Computed values

Formula; Space group; Theory; Result
Na3Ag3ZnF8; R-3m, no. 166; r2SCAN shifted to the HSE06 gap; "long-wavelength index of refraction 1.54; optical permittivity ε_opt 2.37; 589 nm refractive index 1.56; static electronic birefringence 0.000; 589 nm birefringence 0.001; constringence 48"
C5H10ClNO; P212121; r2SCAN+rVV10 shifted to the HSE06 gap; "long-wavelength index of refraction 1.61; optical permittivity ε_opt 2.60; 589 nm refractive index 1.63; static electronic birefringence 0.144; 589 nm birefringence 0.156; constringence 51"
Rb2LiRhF6; Fm-3m, no. 225; r2SCAN shifted to the HSE06 gap; "long-wavelength index of refraction 1.58; optical permittivity ε_opt 2.49; 589 nm refractive index 1.59; constringence 63; absorption threshold for vertical transitions at α = 1 μm⁻¹ 4.64 eV; calculated optical absorption onset relative to E_g 0.24 eV"
Na2AgBiBr6; R3; r2SCAN shifted to the HSE06 gap with spin–orbit coupling; "long-wavelength index of refraction 2.14; optical permittivity ε_opt 4.57; 589 nm refractive index 2.33; static electronic birefringence 0.022; 589 nm birefringence 0.038; constringence 5.3"